SOGGA run on rhombohedral KTlPb2Br6 (space group R3, #146) finished: Θ_D (elastic) = 96.56 K